First-principles data

gas-phase dissociation GaEt⁺ → Ga + C2H5⁺ by ωB97M-V//ωB97X-D3(BJ) (remark: not checked against measurements) → energy of dissociation at 0 K 3.01 eV
gas-phase dissociation MoCp2Cl⁺ → MoCpCl + Cp⁺ by ωB97M-V//ωB97X-D3(BJ) (remark: not checked against measurements; a ground state's spin is unsure) → energy of dissociation at 0 K 5.65 eV
gas-phase bond cleavage in CHClBr⁻ yielding CHBr + Cl⁻ by ωB97M-V//ωB97X-D3(BJ) (remark: not checked against measurements; a ground state's spin is unsure) → energy of dissociation at 0 K 1.60 eV
reaction SbHCl⁺(g) → SbH(g) + Cl⁺(g) by ωB97M-V//ωB97X-D3(BJ) (remark: not checked against measurements) → energy of dissociation at 0 K 7.67 eV
gas-phase fragmentation of the BBr₂I⁻ anion to BBr₂⁻ and atomic iodine by ωB97M-V//ωB97X-D3(BJ) (remark: not checked against measurements) → energy of dissociation at 0 K 2.65 eV
gas-phase dissociation Ru(PhEt)(cod)⁺ → Ru(PhEt) + cod⁺, PhEt: ethylbenzene, cod: 1,5-cyclooctadiene by ωB97M-V//ωB97X-D3(BJ) (remark: not checked against measurements; the double hybrid and the other functionals disagree) → energy of dissociation at 0 K 6.15 eV
gas-phase dissociation Si(O)MeCl⁺ → SiOCl + CH3⁺ by ωB97M-V//ωB97X-D3(BJ) (remark: not checked against measurements) → energy of dissociation at 0 K 3.39 eV
the gas-phase dissociation ZrEtCl2⁻ (rearranged) → ZrCl2 + C2H5⁻ by ωB97M-V//ωB97X-D3(BJ) (remark: not checked against measurements; a ground state's spin is unsure) → energy of dissociation at 0 K 4.25 eV
gas-phase dissociation InMe2(Me-amd)⁺ → InMe(Me-amd) + CH3⁺, Me-amd: N,N'-dimethylacetamidinato by ωB97M-V//ωB97X-D3(BJ) (remark: not checked against measurements) → energy of dissociation at 0 K 5.40 eV
gas-phase dissociation AlCl2(OPh)⁻ → AlCl(OPh)⁻ + Cl by ωB97M-V//ωB97X-D3(BJ) (remark: not checked against measurements) → energy of dissociation at 0 K 3.85 eV
gas-phase dissociation PMe2⁻ → PMe + CH3⁻ by ωB97M-V//ωB97X-D3(BJ) (remark: not checked against measurements) → energy of dissociation at 0 K 3.50 eV
gas-phase dissociation SiF(OMe)⁻ → Si(OMe) + F⁻ by ωB97M-V//ωB97X-D3(BJ) (remark: not checked against measurements; the ion is at best metastable) → energy of dissociation at 0 K 3.13 eV
gas-phase dissociation BMeBr⁺ → BBr⁺ + CH3 by ωB97M-V//ωB97X-D3(BJ) (remark: not checked against measurements) → energy of dissociation at 0 K 6.01 eV
gas-phase fragmentation of the rearranged RuH₂F₂⁺ cation to H⁺ and neutral RuHF₂ by ωB97M-V//ωB97X-D3(BJ) (remark: not checked against measurements) → energy of dissociation at 0 K 6.82 eV
gas-phase dissociation Ge(OH)(Me-amd)⁺ → Ge(OH)⁺ + Me-amd, Me-amd: N,N'-dimethylacetamidinato by ωB97M-V//ωB97X-D3(BJ) (remark: not checked against measurements) → energy of dissociation at 0 K 2.86 eV
the gas-phase dissociation ZrCl2(NMe2)2⁺ → ZrCl2(NMe2)⁺ + NMe2 by ωB97M-V//ωB97X-D3(BJ) (remark: not checked against measurements) → energy of dissociation at 0 K 2.74 eV
gas-phase dissociation Hf(MeCp)Me(OMe)⁻ → Hf(MeCp)(OMe) + CH3⁻ by ωB97M-V//ωB97X-D3(BJ) (remark: not checked against measurements; spin-contaminated; more diffuse functions might bind the anion more) → energy of dissociation at 0 K 3.11 eV
gas-phase dissociation Rh(acac)(chd)⁻ → Rh(chd) + acac⁻, acac: acetylacetonato, chd: 1,3-cyclohexadiene by ωB97M-V//ωB97X-D3(BJ) (remark: not checked against measurements) → energy of dissociation at 0 K 1.87 eV
reaction ZnFCl⁺(g) → ZnCl(g) + F⁺(g) by ωB97M-V//ωB97X-D3(BJ) (remark: not checked against measurements) → energy of dissociation at 0 K 10.58 eV
the gas-phase dissociation InHF⁻ → InF⁻ + H by ωB97M-V//ωB97X-D3(BJ) (remark: not checked against measurements) → energy of dissociation at 0 K 2.52 eV
gas-phase fragmentation of the GaClBr⁻ anion to GaCl⁻ and atomic bromine by ωB97M-V//ωB97X-D3(BJ) (remark: not checked against measurements) → energy of dissociation at 0 K 4.34 eV
gas-phase dissociation HfMeF⁻ → HfF + CH3⁻ by ωB97M-V//ωB97X-D3(BJ) (remark: not checked against measurements) → energy of dissociation at 0 K 3.37 eV
gas-phase dissociation Ta(NtBu)(NH2)2⁺ → Ta(NH2)2 + NtBu⁺ (rearranged) by ωB97M-V//ωB97X-D3(BJ) (remark: not checked against measurements) → energy of dissociation at 0 K 5.54 eV
gas-phase dissociation TiCpH2⁺ (rearranged) → TiCpH + H⁺ by ωB97M-V//ωB97X-D3(BJ) (remark: not checked against measurements) → energy of dissociation at 0 K 9.51 eV
reaction Cr(CO)₄⁺(g) → Cr(CO)₃(g) + CO⁺(g) by ωB97M-V//ωB97X-D3(BJ) (remark: not checked against measurements; the double hybrid and the other functionals disagree; far from the other functionals; a ground state's spin is unsure) → energy of dissociation at 0 K 9.22 eV
gas-phase dissociation SnH2Et2⁻ → SnHEt2⁻ + H by ωB97M-V//ωB97X-D3(BJ) (remark: not checked against measurements; the ion is at best metastable) → energy of dissociation at 0 K 0.92 eV
gas-phase fragmentation of the GeCl₂I₂⁻ anion to GeClI₂⁻ and atomic chlorine by ωB97M-V//ωB97X-D3(BJ) (remark: not checked against measurements) → energy of dissociation at 0 K 2.21 eV
gas-phase dissociation SiMe⁺ → Si⁺ + CH3 by ωB97M-V//ωB97X-D3(BJ) (remark: not checked against measurements) → energy of dissociation at 0 K 4.14 eV
gas-phase dissociation CoCl2(NHMe2)⁻ (in loosely held pieces) → CoCl(NHMe2) + Cl⁻ by ωB97M-V//ωB97X-D3(BJ) (remark: not checked against measurements) → energy of dissociation at 0 K 1.70 eV
S atom loss from the rearranged gas-phase WOS₂⁺ ion to give WOS⁺ by ωB97M-V//ωB97X-D3(BJ) (remark: not checked against measurements) → energy of dissociation at 0 K 3.78 eV
gas-phase dissociation Ru(Me-amd)(CO)⁺ → Ru(Me-amd) + CO⁺, Me-amd: N,N'-dimethylacetamidinato by ωB97M-V//ωB97X-D3(BJ) (remark: not checked against measurements; a ground state's spin is unsure) → energy of dissociation at 0 K 10.11 eV
gas-phase bond cleavage in Nb(SiH₃)F₄⁻ yielding Nb(SiH₃)F₃ + F⁻ by ωB97M-V//ωB97X-D3(BJ) (remark: not checked against measurements) → energy of dissociation at 0 K 4.03 eV